Simulation summary

With HSE06 ΔSCF on r2SCAN geometries, we obtain for an O atom (of a hydroxyl; neighbours Zn at 2.02 Å (which has 4 O), Ga at 2.16 Å (5 O), In at 2.32 Å (6 O); H at 0.991 Å; 0.99 Å from the defect) at interstitial H (charge +1; as a hydroxyl; nearest metals Zn at 2.4 Å, Zn at 2.5 Å, In at 2.6 Å, Ga at 2.9 Å and In at 3.0 Å) in a-InGaZnO4 (cooling rate 3 K/ps) (remark: a learned potential made the glass; includes a lasting rearrangement of the glass; without the cell's charged background, about 0.2 eV higher per unit of positive charge) an E_B(O 1s) − ⟨E_B(O 1s, defect-free film)⟩ of 1.10 eV.